strontium tin sulfide Sr2SnS3 (space group C2/c), (001)-oriented surface, film thickness 11.9 Å by DFT-HSE06 → surface energy 0.40 J/m²
LiNaSeO4 (100) surface (space group I-4), film thickness 5.3 Å by DFT-PBEsol → surface energy 0.22 J/m²
Ag2MgGeO4 (100) surface (space group I-4), film thickness 12.5 Å by DFT (LDA) (remark: doubtful: it includes the strain energy of another functional's geometry) → surface energy 1.09 J/m²
potassium sodium phosphide KNa2P (space group Fm-3m), (110)-oriented surface, film thickness 12.7 Å by DFT (LDA) (remark: doubtful: it includes the strain energy of another functional's geometry) → surface energy 0.57 J/m²